First-principles data

## CdMgSTe (Pmm2), -1.5% biaxial strain in the (100) plane
PET-OMAD-S+D3(BJ) (machine-learned potential) results
atomic volume: 26.9 Å^3/atom

## In2MgSe4 (I-42m, tetragonal), under biaxial strain of +0.8% in the (110) plane
WC results
atomic volume: 28.0 Å^3/atom

## LaAuCdSb2 (P3m1)
rVV10 results
atomic volume: 30.8 Å^3/atom

## YSi (P21/m, monoclinic)
DFT (LDA) results
atomic volume: 20.5 Å^3/atom